{"formula": "BeTe(110) [F-43m]/BaSnO3(110) [Pm-3m] heterointerface, coincidence cell 4", "xc": "r²SCAN+rVV10 with HSE06 band edges", "VBO (film − the substrate) [eV]": 2.23, "CBO (film − the substrate) [eV]": 2.03}
{"formula": "BaO2(001) [I4/mmm]/BaO(100) [Fm-3m] heterointerface", "xc": "r²SCAN+rVV10 with HSE06 band edges", "VBO (film − the substrate) [eV]": -0.644, "CBO (film − the substrate) [eV]": -0.0143}
{"formula": "Fm-3m BaS(100) on P63/mmc WS2(0001)", "xc": "r²SCAN+rVV10 with HSE06 band edges", "VBO (film − the substrate) [eV]": 0.0619, "CBO (film − the substrate) [eV]": 1.62}
{"formula": "YPtSb(100) [F-43m]/LiI(100) [Fm-3m] heterointerface", "xc": "r²SCAN+rVV10 with HSE06 band edges", "VBO (film − the substrate) [eV]": 3.14, "CBO (film − the substrate) [eV]": -1.18}
{"formula": "HfSiO4(100) [I4_1/amd]/TlSe(110) [I4/mcm] heterointerface", "xc": "r²SCAN+rVV10 with HSE06 band edges", "VBO (film − the substrate) [eV]": -4.38, "CBO (film − the substrate) [eV]": 2.39}
{"formula": "ScAuSn(110) [F-43m]/TiO2(110) [P4_2/mnm] heterointerface", "xc": "r²SCAN+rVV10 with HSE06 band edges", "VBO (film − the substrate) [eV]": 3.28, "CBO (film − the substrate) [eV]": 0.0602}
{"formula": "P-4m2 InGaSb2(100) [zincblende (110)] on P-43m Cu3TaS4(110)", "xc": "r²SCAN+rVV10 with HSE06 band edges", "VBO (film − the substrate) [eV]": 1.31, "CBO (film − the substrate) [eV]": -1.43}
{"formula": "MgAl2Se4(0001) [R-3m]/Sr3P4(010) [Fdd2] heterointerface", "xc": "r²SCAN+rVV10 with HSE06 band edges", "VBO (film − the substrate) [eV]": -1.43, "CBO (film − the substrate) [eV]": -0.973}
{"formula": "CsF(110) [Fm-3m]/CuInS2(101) [I-42d] heterointerface", "xc": "r²SCAN+rVV10 with HSE06 band edges", "VBO (film − the substrate) [eV]": -3.09, "CBO (film − the substrate) [eV]": 3.07}
{"formula": "ZrS2(0001) [P-3m1]/Rb2S(111) [Fm-3m] heterointerface", "xc": "r²SCAN+rVV10 with HSE06 band edges", "VBO (film − the substrate) [eV]": -0.818, "CBO (film − the substrate) [eV]": -2.11}
{"formula": "Pa-3 MgSe2(100) on Pm-3m BaSnO3(100)", "xc": "r²SCAN+rVV10 with HSE06 band edges", "VBO (film − the substrate) [eV]": 1.72, "CBO (film − the substrate) [eV]": 1.80}
{"formula": "R-3m Ba3P2O8(0001) on Fd-3m Ge(100)", "xc": "r²SCAN+rVV10 with HSE06 band edges", "VBO (film − the substrate) [eV]": -2.90, "CBO (film − the substrate) [eV]": 3.49}
{"formula": "P63/mmc K3As(10-10) on I-42d CuAlS2(101)", "xc": "r²SCAN+rVV10 with HSE06 band edges", "VBO (film − the substrate) [eV]": 2.39, "CBO (film − the substrate) [eV]": -0.0123}
{"formula": "Pbam PbZrO3(001) on Fdd2 Sr3As4(110)", "xc": "r²SCAN+rVV10 with HSE06 band edges", "VBO (film − the substrate) [eV]": -2.14, "CBO (film − the substrate) [eV]": 0.263}
{"formula": "Zn2V2O7(110) [C2/m]/Li2CN2(101) [I4/mmm] heterointerface, coincidence cell 2", "xc": "r²SCAN+rVV10 with HSE06 band edges", "VBO (film − the substrate) [eV]": -2.12, "CBO (film − the substrate) [eV]": -3.58}
{"formula": "GeF2(100) [P2_12_12_1]/ZnSiN2(010) [Pna2_1] heterointerface", "xc": "r²SCAN+rVV10 with HSE06 band edges", "VBO (film − the substrate) [eV]": 0.179, "CBO (film − the substrate) [eV]": 0.442}
{"formula": "BeSiN2(010) [Pna2_1]/InNbO4(010) [P2/c] heterointerface", "xc": "r²SCAN+rVV10 with HSE06 band edges", "VBO (film − the substrate) [eV]": 0.657, "CBO (film − the substrate) [eV]": 2.29}
{"formula": "Cu2SiS3(010) [Cc]/LiI(110) [Fm-3m] heterointerface", "xc": "r²SCAN+rVV10 with HSE06 band edges", "VBO (film − the substrate) [eV]": 1.35, "CBO (film − the substrate) [eV]": -1.11}
{"formula": "Fm-3m NaH(100) on P-1 HfZrO4(101) [baddeleyite (-101)]", "xc": "r²SCAN+rVV10 with HSE06 band edges", "VBO (film − the substrate) [eV]": 0.709, "CBO (film − the substrate) [eV]": 0.237}
{"formula": "Ag2GeO3(001) [P2_12_12_1]/MgCO3(10-14) [R-3c] heterointerface", "xc": "r²SCAN+rVV10 with HSE06 band edges", "VBO (film − the substrate) [eV]": 1.99, "CBO (film − the substrate) [eV]": -3.92}
{"formula": "InSb(111)A [F-43m]/MoTe2(0001) [P6_3/mmc] heterointerface", "xc": "r²SCAN+rVV10 with HSE06 band edges", "VBO (film − the substrate) [eV]": 0.867}
{"formula": "Bi2O2Te(103) [I4/mmm]/GaAs(110) [F-43m] heterointerface", "xc": "r²SCAN+rVV10 with HSE06 band edges", "VBO (film − the substrate) [eV]": -0.0122, "CBO (film − the substrate) [eV]": -1.12}
{"formula": "Ba2MgWO6(110) [Fm-3m]/SnO2(100) [P4_2/mnm] heterointerface", "xc": "r²SCAN+rVV10 with HSE06 band edges", "VBO (film − the substrate) [eV]": 0.0229, "CBO (film − the substrate) [eV]": 1.46}
{"formula": "SiO2(100) [I-42d]/Ba4As2O(001) [I4/mmm] heterointerface", "xc": "r²SCAN+rVV10 with HSE06 band edges", "VBO (film − the substrate) [eV]": -4.80, "CBO (film − the substrate) [eV]": 1.89}